DFT results

[optB86b-vdW on r²SCAN geometries] NiSi₂ (#225), Ta interstitial defect (remark: not checked against measurements): solution energy (against bulk Ta) = 0.42 eV